{"formula": "TaCu", "sg": "R-3m", "case": "+0.75% biaxial strain in the (0001) plane", "xc": "PBEsol", "near-Fermi-level density of states (DOS, window half-width ≈ 0.2 eV) [states/eV per atom]": 0.760, "Fermi velocity averaged over the Fermi surface [10⁵ m/s]": 5.314, "half-trace of the in-plane stress tensor (compression negative) [GPa]": 2.641}
{"formula": "TiSiO4", "sg": "I41md, #109", "xc": "rigid-ion Morse (force field)", "volume per atom [Å³ per atom]": 9.4}